Calculated properties

A surface Pt atom (bonded to 9 Pt, and to Ga of the adsorbate; 0.1 Å above the adsorbate-free surface's top heavy atom; one of 3 alike) beside reacted GaMe3 (split into CH3Ga (on Pt) and 2 × CH3 (on Pt)) on bare Pt(111) surface (adsorption density 0.94 nm⁻²) was studied in r2SCAN+rVV10 (remark: other products may be lower), where its length of the shortest platinum–platinum bond equals 2.74 Å, its max. Pt-Pt bond distance equals 2.85 Å and its distance from surface Pt to the bonded Ga atom of the adsorbate equals 2.47 Å.